First-principles data

Calculations on the recoil ejection of F from the surface of (100) surface of TiN, initially bare, with 1.4 fluorine atoms added per square nanometer (kick along the outward normal to the F atom, which has 1 F-Ti bond to the surface and is outermost, 0.71 nm² cell at 0 K, one trajectory after a recoil of 6.416 eV) with r2SCAN molecular dynamics (remark: the fragment may still share charge with the slab where its flight was stopped) yield a peak pull-back force F_max(F) of 2.87 eV/Å, a vertical rise Δz of F at maximum force of 0.54 angstrom, an ejection angle from the surface normal as the F clears the surface of 0 deg, an in-plane Ek of the F recoil as it escapes the surface of 0.00 eV, a slab kinetic energy at the moment of F escape of 0.19 eV and a maximum substrate atom displacement at the moment of F escape of 0.10 angstrom. Calculations on a substitutional manganese impurity at the gallium site in wurtzite GaN [P63mc] (charge 0, spin 2, about C3v symmetry, nucleus: Mn with 4 N at 1.91 to 2.01 Å, part of the defect and with the most spin) with PBEsol on HSE06 geometries yield a spin density integrated over the atom's Voronoi cell of 3.536 electrons. With r2SCAN ΔSCF on HSE06 geometries, we obtain for a Si atom (bonded to 5 O at 1.65 to 1.84 Å; 1.8 Å from the defect's centre; 2.3 Å into the amorphous SiO2 from the interface) at an O dangling bond (backed by one Si) (charge -1; 2.6 Å into the amorphous SiO2 from the interface) in a stack of SiO2/Si(001) (model 2) (remark: atoms' shifts narrowly missed their lab check; one small model of the interface; the frozen core made Si's shifts 12% too large in test molecules) a ΔEB(Si 2p) relative to the same atom in the defect-free system of -1.27 eV. With B3LYP-D4/C-PCM, we obtain for the second transition state in the aqueous cleavage of the Si-O bond of Si(OH)2-O in the ring Si(OH)2O(Si(OH)2O)3 (a cluster model of SiO2) by HF with H3O⁺ (3 further explicit waters, etchant at 1 mol/L, its parts already together, associative path; at this point: H transfer) an internuclear distance of the scissile Si–O bond to the leaving group of 1.694 angstrom and a magnitude of the imaginary vibrational frequency of 425 cm⁻¹. Calculations on an O atom (neighbours Ga at 1.83 Å (which has 4 O), Ga at 1.92 Å (5 O), Ga at 1.99 Å (3 O); 3.23 Å from the defect) at an O vacancy (charge 0; the missing O was bonded to 3 Ga; nearest metals Ga at 1.6 Å, Ga at 1.6 Å, Ga at 3.0 Å, Ga at 3.1 Å and Ga at 3.8 Å) in Ga2O3 (amorphous) with HSE06 on r2SCAN geometries (remark: such values missed their lab check; a learned potential made the glass) yield a ¹⁷O quadrupole coupling constant (C_Q) of 6.66 MHz and a ηQ of 0.11. Calculations on a substitutional nitrogen impurity at the oxygen site next to a substitutional nitrogen impurity at the oxygen site in InGaZnO4 [P2/m] (with its cations ordered, in its lowest form at each charge) with r2SCAN meta-GGA (remark: the supercell may bias an open shell's anisotropy; not checked against measurements) yield a P_min (q = +1, EF at VBM), lowest principal value of the elastic dipole tensor Pij (P > 0 for expansion) of -5.9 eV, an elastic dipole P_mid (intermediate eigenvalue, positive for outward expansion of the crystal), charge +1, EF = VBM of -0.9 eV and a largest principal elastic dipole component, q = +1, Fermi level referenced to and set at the VBM (positive sign for lattice dilation) of 16.3 eV. Calculations on the reaction Si-H + H2O → Si-OH + H2 of one molecule with one Si-H bond in hydrogenated amorphous SiCN with 39 atomic percent hydrogen (simulated as Si36N22C28H54) (at the bond with the lowest transition state found) with r2SCAN on r2SCAN+rVV10 geometries (remark: barely checked against measurements; the glass is a bond-switching model; probably about 0.2 eV too low, to judge by coupled cluster on molecules) yield an ETS − E(lowest state of the molecule beside the bond) of 1.56 eV. Calculations on the EI fragmentation MgBr(NH2) + e⁻ → [NH2]⁺ + MgBr + 2e⁻ (gas phase) with ωB97M-V//ωB97X-D3(BJ) (remark: not checked against measurements) yield a thermochemical threshold at 0 K of 14.70 eV. With r2SCAN+rVV10, we obtain for the reaction Ga(CH3)3(g) → Ga(CH3)2* + CH3* (dissociative adsorption; Ga(CH3)2 goes to the N atom and CH3 to the Ga atom) at two bonded surface atoms (bare Ga and bare N) on clean GaN:In (10-10) (one In on the closest like outermost-layer site not bonded to the site of interest) (1.32 nm² cell) a Bader charge of the reacting N atom at the transition state of -1.65 e and a Bader charge of the reacting C atom at the transition state of -0.45 e. Calculations on an unsupported 5-cation-layer Hf0.5Zr0.5O2 (101) slab cleaved from the tetragonal P42/nmc phase (indexed on a 3.6 × 3.6 × 5.2 Å cell, Hf and Zr in alternate planes, bare) with r2SCAN+rVV10 (remark: not checked against measurements; the k-mesh can miss a band edge) yield an ionisation energy I (mean of top and bottom faces) of 7.14 eV, an electron affinity referenced to the mean vacuum level of the two surfaces of 2.76 eV and a theoretical band gap Eg (counting any surface states) of 4.4 eV. Calculations on lone Bi adatom on a suspended h-BN sheet, one layer thick, with one SW defect (where it lands from above, in a periodic sheet of 72 atoms) with r2SCAN+rVV10 (remark: the atom heals the defect) yield a HOMO energy relative to the vacuum level on the atom's side of -5.32 eV and a lowest unoccupied molecular orbital (LUMO) energy with respect to the vacuum on the atom's side of the sheet of -2.78 eV. With LAK + Boltzmann transport, we obtain for bcc Mo(111) slab with one N adsorbate atom per surface supercell (155 Å² surface cell) (remark: the same calculation in r2SCAN missed its lab check) a diffuse scattering fraction 1 - p (0 for specular scattering) of 0.894, a thickness-normalized surface resistivity contribution, Δρ·t per surface, thick film of 10.63 μΩ cm nm, a σ_diff per defect of -8.4 Å² and a Δ(ρt) relative to the clean surface, per defect per nm² of -0.99 μΩ cm nm. Calculations on an ordered monolayer of the phosphonic acid C8H19O3P (R-PO(OH)2 → RPO3* + H2, R = octyl) on bare Cu(100) (3.94 molecules per nm², 1 per cell) with optB88-vdW on rev-vdW-DF2 geometries (remark: not checked against measurements) yield a SAM formation energy per molecule vs the unfunctionalized surface and gas-phase precursor (negative if exothermic) of -2.27 eV. With r2SCAN+rVV10, we obtain for a shorted capacitor of wurtzite Al0.75Sc0.25N (0001) between Ni(111) electrodes (8 cation planes thick, ordered alloy with zigzag chains of the rarer cation, fcc Ni strained to fit the film, abrupt single-domain model, planes counted from the interface that the polarization points away from) (remark: not checked against measurements) an average atoms-in-molecules (AIM) charge per cation in cation layer 1 of 2.24 e, an average atoms-in-molecules (AIM) charge per cation in cation layer 2 of 2.26 e, an average atoms-in-molecules (AIM) charge per cation in cation layer 3 of 2.26 e, an average atoms-in-molecules (AIM) charge per cation in cation layer 4 of 2.26 e, an average atoms-in-molecules (AIM) charge per cation in cation layer 5 of 2.26 e and an average atoms-in-molecules (AIM) charge per cation in cation layer 6 of 2.26 e. With HSE06 (partly with r2SCAN force constants) + T-matrix and Boltzmann transport, we obtain for a substitutional tungsten impurity at the indium site in zinc blende InP [F-43m] (charge +1, 2 unpaired electrons, no free-carrier scattering, 1e20 defects/cm³) (remark: the same calculation in r2SCAN missed its lab check on dopants that give free carriers; leaves out scattering by the defect's spin or reorientation) a mean phonon-defect scattering rate τ⁻¹ at 0.5 THz from the mass perturbation VM alone of 0.018 ns⁻¹, a mean phonon-defect scattering rate τ⁻¹ at 1 THz from the mass perturbation VM alone of 0.50 ns⁻¹, a mean phonon-defect scattering rate τ⁻¹ at 1.5 THz from the mass perturbation VM alone of 10 ns⁻¹, a mean phonon-defect scattering rate τ⁻¹ at 2 THz from the mass perturbation VM alone of 25 ns⁻¹ and a mean phonon-defect scattering rate τ⁻¹ at 3 THz from the mass perturbation VM alone of 12 ns⁻¹. Calculations on an aluminum interstitial in zinc blende GaAs [F-43m] (charge +3, no free-carrier scattering, 1e20 defects/cm³) with r2SCAN + T-matrix and Boltzmann transport (remark: this method missed its lab check on dopants that give free carriers; the defect's scattering is probably a little low) yield an average defect scattering rate of 0.5 THz phonons from the force-constant difference alone of 0.0076 ns⁻¹, an average defect scattering rate of 1 THz phonons from the force-constant difference alone of 0.19 ns⁻¹, an average defect scattering rate of 1.5 THz phonons from the force-constant difference alone of 3.2 ns⁻¹, an average defect scattering rate of 2 THz phonons from the force-constant difference alone of 59 ns⁻¹, an average defect scattering rate of 3 THz phonons from the force-constant difference alone of 51 ns⁻¹ and an average defect scattering rate of 4 THz phonons from the force-constant difference alone of 200 ns⁻¹. With HSE06 on r2SCAN geometries, we obtain for an O atom (bonded to 1 In, 1 Ga and 1 Zn; 3.58 Å from the defect) at an O vacancy holding two H (charge +2; as one H on metal and a hydroxyl; the missing O was bonded to 2 In and 2 Zn; nearest metals In at 2.2 Å, In at 2.6 Å, Zn at 2.7 Å, Zn at 3.0 Å and In at 3.8 Å) in In-Ga-Zn oxide (amorphous, 2:1:2 metal atomic ratio) (remark: such values missed their lab check; a learned potential made the glass; the structure isn't a minimum in HSE06) a ¹⁷O quadrupole coupling constant (C_Q) of 5.02 MHz. Calculations on gaseous SCl⁺ (triplet, cation of: sulfur monochloride) with ωB97M-V//ωB97X-D3(BJ) (remark: the singlet is spin-contaminated, so the true gap is probably about twice this) yield an Eel(S = 0) − Eel(S = 1) of 0.36 eV. With HSE06-D3(BJ)//r2SCAN+rVV10, we obtain for the etch step (*O)SiF3 + PF5(g) → *OPF4 + SiF4(g) (PF5 breaking the last Si-O back bond; once the site has reacted with 2 HF) on amorphous SiO2 with 4.1 OH per nm² (at the Si that starts bonded to F at 1.56, F at 1.57, F at 1.57 and O at 1.60 Å, whose 1.60 Å bond breaks, 1.45 nm² cell) (remark: one patch of a glass that a learned potential made; one site of one small amorphous model; the surface is metastable, as it has a lower form) a lowest unoccupied orbital energy ε_LUMO of the slab relative to E_vac (post-step, any volatile product removed) of -1.45 eV. With a mean-field microkinetic model on rev-vdW-DF2 (worse than guessing on published processes), we obtain for thermal Rh ALD (precursor: Rh(C2H4)2(acac), reactant: N2O, substrate: Rh(111)) (doses: 10 Pa for 2 s then 100 Pa for 10 s, with 5 s purges, acac: acetylacetonate) (remark: this model missed its lab check; the model has no sink for the precursor's carbon, so any that stays limits growth; no sign that the precursor is stable; rests on which adsorbates are assumed to crowd each other; the precursor may go on decomposing, so the real window may end far lower; the film may be impure) a T_max of the ALD window (temperature scan from 50 to 400 °C) of 400 °C. With ωB97M-V//r2SCAN+rVV10, we obtain for the reaction N-H* + SiPh(OMe)3 → N-SiPh(OMe)2* + MeOH (SiPh(OMe)3 = trimethoxy(phenyl)silane) on amorphous Si3N4 with 4.3 NH2 and 4.3 NH per nm² (1.16 nm² cell) (remark: not checked against measurements; its edge-sharing tetrahedra may be unusually reactive; one patch of a glass that a learned potential made; the slab has a lower form) an E(adsorbed products) − E(separated reactants) of -0.77 eV, an energy of the separated products relative to the separated reactants of -0.50 eV and a reaction energy for desorption of the gaseous product of 0.26 eV. Calculations on gaseous MoOCl(OH)⁺ (cation of: chloro(hydroxo)oxomolybdenum) with ωB97M-V//ωB97X-D3(BJ) yield a spin multiplicity of the lowest electronic state of 2. Calculations on gaseous Sb(vinyl)2 (name: divinylantimony) with ωB97M-V without VV10//ωB97X-D3(BJ) (remark: not checked against measurements) yield an average static electronic dipole polarizability of 14.8 Å³. With r2SCAN meta-GGA, we obtain for an O atom (neighbours Ga at 1.83 Å (which has 4 O), Zn at 1.95 Å (4 O), In at 2.04 Å (6 O); 2.49 Å from the defect) at interstitial H (charge -1; as H on metal; nearest metals Zn at 1.6 Å, Zn at 1.7 Å, Zn at 2.9 Å, In at 2.9 Å and Ga at 3.0 Å) in In-Ga-Zn oxide (amorphous, 5:1:3 metal atomic ratio) (remark: such values missed their lab check; a learned potential made the glass; usually not the lowest form at this charge) a ¹⁷O quadrupole coupling constant (C_Q) of 5.75 MHz and a ηQ of 0.61.